{"compound": "CsCdAs3O6", "space_group": "R3", "method": "r2SCAN", "energy of formation [eV/atom]": -1.40}
{"compound": "Re2S3Te", "space_group": "P3m1", "method": "PBEsol", "remark": "doubtful: it includes the strain energy of another functional's geometry", "energy of formation [eV/atom]": -0.22}
{"compound": "monoclinic MgO8W2Zn", "space_group": "P2, No. 3", "method": "r2SCAN", "remark": "doubtful: it includes the strain energy of another functional's geometry", "energy of formation [eV/atom]": -2.41}
{"compound": "rhombohedral AlLuO3", "space_group": "R3m, No. 160", "method": "SevenNet-0 (machine-learned potential)", "energy of formation [eV/atom]": -3.33}
{"compound": "Fe2GeO4", "space_group": "Fd-3m", "method": "PBEsol", "energy of formation [eV/atom]": -1.32}
{"compound": "Pb8S7Se", "space_group": "Fmm2", "method": "PET-OMAD-S (machine-learned potential)", "remark": "doubtful: it includes the strain energy of another functional's geometry", "energy of formation [eV/atom]": -0.50}
{"compound": "SbSe4V", "system": "sheet", "method": "LDA", "remark": "doubtful", "energy of formation [eV/atom]": -0.32}
{"compound": "monoclinic As4Cr3Fe", "space_group": "P2/m, No. 10", "method": "PET-OMat-S (machine-learned potential)", "energy of formation [eV/atom]": -0.14}
{"compound": "trigonal ordered Mg0.5Zn0.5O", "space_group": "P3m1, No. 156", "method": "PBEsol", "energy of formation [eV/atom]": -2.06}
{"compound": "SnGeS2Se2", "space_group": "P2/m", "method": "LDA", "remark": "doubtful: it includes the strain energy of another functional's geometry", "energy of formation [eV/atom]": -0.32}
{"compound": "trigonal BiGa2LaO6", "space_group": "P-3m1, No. 164", "method": "r2SCAN", "energy of formation [eV/atom]": -2.17}
{"compound": "cubic ordered Ge0.5Si0.5O2", "space_group": "F-43m, No. 216", "method": "SevenNet-0 (machine-learned potential)", "energy of formation [eV/atom]": -2.19}
{"compound": "tetragonal CoHfNiSi2", "space_group": "I-4m2, No. 119", "method": "PBE", "remark": "doubtful: it includes the strain energy of another functional's geometry", "energy of formation [eV/atom]": -0.72}
{"compound": "cubic Ga4Hf", "space_group": "Im-3m, No. 229", "method": "PBE", "energy of formation [eV/atom]": 0.12}
{"compound": "orthorhombic AgKS6Ta2", "space_group": "Cmmm, No. 65", "method": "PET-MAD-S 1.6 (machine-learned potential)", "energy of formation [eV/atom]": -0.89}
{"compound": "monoclinic CdSe2Te2Zn3", "space_group": "Pm, No. 6", "method": "PET-OMAD-S (machine-learned potential)", "energy of formation [eV/atom]": -0.50}